Simulation summary

Calculations on the MnAl2Ge (001) surface [Cmcm, No. 63] (3.9 Å film) with PBEsol+SOC yield a surface energy σ of 1.79 J m-2.
With DFT (LDA), we obtain for a F atom occupying an O lattice site in corundum-type Ti2O3 (16.7% F) an electronic density of states near the Fermi level (within about 0.4 eV) of 0.435 states/eV per atom.
With SCAN, we obtain for a Sb atom occupying a Bi lattice site in LiBi [P4/mmm, No. 123] (1 in 16) an electronic density of states near the Fermi level (within about 0.4 eV) of 0.321 states/eV per atom.
Calculations on the Rb2ReBr6 (110) surface [Fm-3m, No. 225] (11.1 Å film) with DFT (r2SCAN) (remark: not the ground state) yield a largest local spin magnetic moment μ_spin of 2.204 μ_B.
With hybrid DFT (HSE06), we obtain for the HfCuZn (11-20) surface [P-6m2, No. 187] (10.7 Å film) (remark: doubtful: it includes the strain energy of another functional's geometry) a surface energy σ of 1.77 J m-2.
With rev-vdW-DF2, we obtain for a neutral As vacancy (site 3 of 4) in Te3As4 [C2/m] (42-atom cell) a mean radial shift ⟨Δr⟩ of the defect's first neighbours (negative if inward) of 0.092 angstrom and a largest host-atom relaxation distance of 0.154 angstrom.
With MS-PBEl, we obtain for Ge substituting for S in Cu3AsS4 [P-43m] (1 in 16) (remark: doubtful: it includes the strain energy of another functional's geometry) a ΔE_sub of 1.07 eV.
With DFT (r2SCAN), we obtain for an Ag atom occupying a Ge lattice site in pyrite-type GeN2 [Pa-3, No. 205] (1 in 16) a unit cell dimension a of 4.708 angstrom, a mean distance between the dopant and its 6 nearest neighbours of 2.128 angstrom and an atomic volume change ΔΩ/Ω_0 of 1.630 %.
Calculations on a neutral vacancy on the Si sublattice in Ge5Si [R32, No. 155] (48-atom cell, Ge-rich) with DFT (r2SCAN) yield an E_form of 3.07 eV.
Calculations on neutral interstitial Cr in KFeCr2O8 [C2/m, No. 12] (36-atom cell, from the pure elements) with r²SCAN+rVV10 (remark: not the ground state; doubtful: it includes the strain energy of another functional's geometry) yield an E_form of -1.69 eV.
With HSEsol, we obtain for the IrGaGe2 (110) surface [Cmcm, No. 63] (3.6 Å film) (remark: doubtful: it includes the strain energy of another functional's geometry) a surface energy σ of 1.09 J m-2.
Calculations on Zr4TiC5 [I4/mmm] with DFT-PBEsol yield a C33 of 500.9 GPa, a C44 of 154.7 GPa, a ν_H of 0.213, an aggregate compressional wave velocity V_P of 8.505 km/s, a transverse acoustic velocity v_T in polycrystalline form of 5.139 km/s and a Debye temperature derived from elastic moduli of 734.2 K.
With DFT (r2SCAN), we obtain for SrIr2SnSb [P4/nmm, No. 129] an electronic density of states near the Fermi level (within about 0.4 eV) of 0.551 states/eV per atom.
Calculations on La2FeSnO6 [R-3] with DFT-PBEsol (remark: not the ground state) yield an E_form of -2.44 eV atom⁻¹.
Calculations on the PbSnS2 (010) surface [Pmmn, No. 59] (11.7 Å film) with hybrid DFT (HSE06) (remark: doubtful: it includes the strain energy of another functional's geometry) yield a surface energy σ of 0.01 J m-2.
Calculations on a Sr atom occupying a Ba lattice site (next to 4 Ag and 3 Cu) in Ba2AgCu [Pmc2_1, No. 26] (1 in 16) with DFT (r2SCAN) yield an electronic density of states near the Fermi level (within about 0.4 eV) of 0.667 states/eV per atom.
Calculations on Mo2Re2S7Se [Pm] with rVV10 yield an electronic density of states near the Fermi level (within about 0.4 eV) of 0.451 states/eV per atom.
Calculations on the Zr5S2 (001) surface [C2/c, No. 15] (12.7 Å film) with BEEF-vdW yield a vacuum work function of 3.70 eV.
Calculations on a neutral S vacancy (site 5 of 5) in Nb2W2S5Se3 [Cm] (24-atom cell) with rev-vdW-DF2 (remark: doubtful: the average over energy may be far from the value at the Fermi level itself, and can even change the other way) yield an electronic density of states near the Fermi level (within about 0.4 eV) of 0.235 states/eV per atom.
Calculations on a Sn atom occupying a Cr lattice site in AlB2-type CrB2 [P6/mmm, No. 191] (25% Sn) with DFT (r2SCAN) yield an electronic density of states near the Fermi level (within about 0.4 eV) of 0.331 states/eV per atom, a near-E_F spin polarization of 52.20 %, a total spin magnetic moment of the cell of 7.301 μ_B and a largest local spin magnetic moment μ_spin of 2.500 μ_B.
With hybrid DFT (HSE06), we obtain for a neutral vacancy on the Cu sublattice (site 1 of 2) in Cu3VSe2Te2 [Cmm2, No. 35] (32-atom cell) a calculated largest E_g near the Fermi energy of 1.160 eV and a calculated occupied-unoccupied gap of 0.000 eV.
Calculations on a Zr atom occupying a Sc lattice site (next to 6 Cl) in Sc7NiCl12 [R-3, No. 148] (1 in 14) with r²SCAN+rVV10 yield a total spin magnetic moment of the cell of 3 μ_B and a largest local spin magnetic moment μ_spin of 1.137 μ_B.
With DFT (LDA), we obtain for a neutral vacancy on the In sublattice (site 1 of 6) in In6NP3As2 [Cm, No. 8] (36-atom cell) a calculated occupied-unoccupied gap of 0.000 eV.
Calculations on CdHg6SeTe2S4 [Cm, No. 8] with r²SCAN+D3(BJ)-ATM+SOC (remark: doubtful: it includes the strain energy of another functional's geometry) yield a CdHg6SeTe6–CdHg6SeS6 mixing energy (Imm2 endmembers as reference) of 11.87 meV/atom.
With DFT-PBEsol, we obtain for the Y3RhPd2Sn3 (10-10) surface [P-62m, No. 189] (19.5 Å film) a surface energy σ of 1.46 J m-2.
With hybrid DFT (HSE06), we obtain for As substituting for Si in high-pressure clinoenstatite (MgSiO3) [C2/c] (1 in 8) a ΔE_sub of 6.60 eV.
Calculations on Ti substituting for In (next to 3 As and 1 Sb) in InAl2As2Sb [Pm] (1 in 4) with hybrid DFT (HSE06) (remark: doubtful: it includes the strain energy of another functional's geometry) yield a ΔE_sub of -0.14 eV.
Calculations on Nb2CSi [P6_3/mmc, No. 194] with PET-OMAD-S (machine-learned potential) yield an E_form of -0.64 eV atom⁻¹.
With DFT (r2SCAN), we obtain for the Th2N2Se (11-20) surface [P-3m1, No. 164] (8.0 Å film) a surface energy σ of 1.19 J m-2.
With hybrid DFT (HSE06), we obtain for the (001) surface of Na3ScF6 [P21/c] (12.2 Å film) a surface energy σ of 0.41 J m-2.
Calculations on Ca8Mg2Rh [C2/m, No. 12] with r²SCAN-L yield an electronic density of states near the Fermi level (within about 0.4 eV) of 0.922 states/eV per atom.
Calculations on a P atom occupying a S lattice site in Ge6SSeTe4 [P3m1, No. 156] (1 in 4) with hybrid DFT (HSE06) yield a calculated largest E_g near the Fermi energy of 0.415 eV and a calculated occupied-unoccupied gap of 0.000 eV.